formula & case & functional & remark & average bond length of μ4-N in the interior of the film [angstrom] & film-interior average Bader charge of nitrogen bonded to 4 cations [e] \\
\hline
m-ZrO$_2$ ($\bar{1}$11) slab in vacuum (P21/c, 5 cation layers) & after replacement of 4 O with 4 NH per 44 Å² on each of the two surfaces & r²SCAN+rVV10 & not checked against measurements & 2.15 & -1.68 \\